AgNSm3 (Imma, No. 74) | r2SCAN | density: 8.19 g/cc | decomposition energy (negative if stable): -17 meV/atom | total density of states (TDOS) at EF: 0.69 per eV per atom
N4SiSnZn2 (Pmn2_1, No. 31) | r2SCAN | density: 5.90 g/cc | decomposition energy (negative if stable): 21 meV/atom | cohesive energy: 4.26 eV/atom
YSc3P4 (Cmmm) | r²SCAN+rVV10 | density: 3.66 g/cc | cohesive energy: 5.63 eV/atom | total density of states (TDOS) at EF: 0.101 per eV per atom
As7Bi24OsS48 (P1, No. 1) | r²SCAN+rVV10 | density: 5.92 g/cc
PbZrO3 (Pbam) | r2SCAN | density: 8.00 g/cc | decomposition energy (negative if stable): 34 meV/atom | cohesive energy: 6.12 eV/atom; vs experiment: density = 8.3 g/cm³
Pt15WSe16 (Fmm2) | r2SCAN | density: 10.45 g/cc | decomposition energy (negative if stable): 121 meV/atom | cohesive energy: 4.46 eV/atom
Ru5Si3 (Pbam) | PBEsol | density: 9.60 g/cc | decomposition energy (negative if stable): 48 meV/atom | total density of states (TDOS) at EF: 0.78 per eV per atom
PaTc2Al (Fm-3m) | r2SCAN | density: 11.08 g/cc | decomposition energy (negative if stable): 48 meV/atom | cohesive energy: 6.00 eV/atom | total density of states (TDOS) at EF: 0.96 per eV per atom
Bi12CaRh4 (Im-3, No. 204) | r2SCAN | density: 10.54 g/cc | decomposition energy (negative if stable): 17 meV/atom | cohesive energy: 3.27 eV/atom | total density of states (TDOS) at EF: 0.41 per eV per atom
Ba8NiNb7O28 (Cm) | HSEsol | density: 4.32 g/cc | decomposition energy (negative if stable): 185 meV/atom
Eu2H4Ir (I4/mmm, No. 139) | r2SCAN | density: 8.17 g/cc | decomposition energy (negative if stable): -7 meV/atom | cohesive energy: 3.66 eV/atom | total density of states (TDOS) at EF: 0.29 per eV per atom
BiGaSe3 (Ama2) | r²SCAN+D4 | density: 5.87 g/cc | decomposition energy (negative if stable): 31 meV/atom